Within DFT-r2SCAN, CaBePF (R-3m) is found to have a shear modulus of 58 GPa and a Young's modulus of 142 GPa.
AgSc18Ga5O36 (P-1) was studied in DFT-HSE06, where its formation energy equals -3.2 eV/atom.
Within DFT-r2SCAN, BaHfN2 (P4/nmm) is found to have a volume of 18 Å³/atom.
Within DFT-HSE06, MgSi2B12 (C2/m) is found to have a theoretical band gap of 2.6 eV.
CaMn3GaAl7Te16 (P1) was studied in DFT-r2SCAN, where its largest atomic moment equals 4.41 μB, its magnetisation equals 0.00 T and its lead of parallel spins over the best other order equals -5 meV per magnetic atom.
Within DFT-r2SCAN, Ca3Ga2Ge4O14 (P321) is found to have a formation energy of -2.3 eV/atom.
Within r²SCAN+rVV10, HgZn3Te4 (I-42m) is found to have a density of 6.36 g/cm³, an energy above competing phases of 5 meV/atom and a cohesive energy of 2.41 eV/atom.
scandium sesquitelluride (P21/m) was studied in r²SCAN+rVV10, where its mean surface energy of the equilibrium shape equals 0.47 J/m², its share of the equilibrium shape on its main form of face equals 27 %, its flatness of the equilibrium shape equals 1.5, its elongation of the equilibrium shape equals 1.08, its sphericity of the equilibrium shape equals 0.87 and its formation energy of a 5 nm particle equals -1.292 eV per atom.